Computed values

formula	theory	remark	result
orthorhombic Sr2Nb2O7(010)/cubic ZnSe(110) stack	r²SCAN+rVV10	-	separation work 0.80 J/m^2; smallest cross-interface atomic separation 2.08 Å; interfacial dipole energy -1.47 eV
tetragonal Hf5Te4(110)/orthorhombic Sb2S3(100) stack	r²SCAN+rVV10	this method failed a lab check: work of separation	separation work 0.69 J/m^2
orthorhombic IrGe(001)/tetragonal ZrAl3(001) stack	r²SCAN+rVV10	-	separation work 2.99 J/m^2; smallest cross-interface atomic separation 2.48 Å; contact potential difference 0.45 eV
hexagonal Nb3S4(10-10)/trigonal Ag2F(10-10) stack	r²SCAN+rVV10	-	separation work 1.66 J/m^2; smallest cross-interface atomic separation 2.03 Å; contact potential difference -1.47 eV
Immm Na2PtO2(011) on 4H SiC(10-10)	r²SCAN+rVV10	-	separation work 1.86 J/m^2; smallest cross-interface atomic separation 1.70 Å; interfacial dipole energy -2.48 eV
bcc Mo(100)/tetragonal TiAlN2(001) [rock salt (100)] stack	r²SCAN+rVV10	-	separation work 3.62 J/m^2; smallest cross-interface atomic separation 2.28 Å; contact potential difference 2.29 eV
tetragonal AgInSe2(110)/tetragonal CuGaTe2(110) stack	r²SCAN+rVV10	-	separation work 0.97 J/m^2; min. cross-interface atomic distance 2.41 Å; dipole at the interface 0.24 eV
fcc Pt(111)/D88 Ti5Si3(0001) stack	r²SCAN+rVV10	-	separation work 5.68 J/m^2; smallest cross-interface atomic separation 2.42 Å; contact potential difference 2.57 eV
Rh(111) on KCl(001)	r²SCAN+rVV10	this method failed a lab check: a work of adhesion's change between two substrates	ideal work of separation (W_sep) 0.52 J/m^2; interfacial work of adhesion (bounded above by 2γ of the metal) 0.52 J/m^2; Young–Dupré contact angle 143 deg
Ru(0001) on RuB2(210)	r²SCAN+rVV10	this method failed its lab check	ideal work of separation (W_sep) 4.31 J/m^2; interfacial work of adhesion (bounded above by 2γ of the metal) 4.31 J/m^2; Young–Dupré contact angle 71 deg
rhombohedral CdCN2(01-12)/cubic SrTiO3(100) stack	r²SCAN+rVV10	-	separation work 1.08 J/m^2; smallest cross-interface atomic separation 2.21 Å; interfacial dipole energy -0.49 eV
cubic NbN(100)/cubic AlSb(100) stack	r²SCAN+rVV10	this method failed a lab check: work of separation	separation work 1.31 J/m^2
tetragonal YSi2(101)/tetragonal NiF2(100) stack	r²SCAN+rVV10	this method failed a lab check: work of separation	separation work 2.00 J/m^2
tetragonal TaO2(100)/orthorhombic Ag3PS4(010) stack	r²SCAN+rVV10	this method failed a lab check: work of separation	separation work 0.51 J/m^2
β-Mo2N(101)/cubic Mg2Ge(110) stack	r²SCAN+rVV10	this method failed a lab check: work of separation	separation work 3.03 J/m^2
monoclinic HfSe3(001)/monoclinic SrNb2O6(010) stack	r²SCAN+rVV10	-	separation work 0.35 J/m^2; smallest cross-interface atomic separation 3.09 Å; interfacial dipole energy -0.09 eV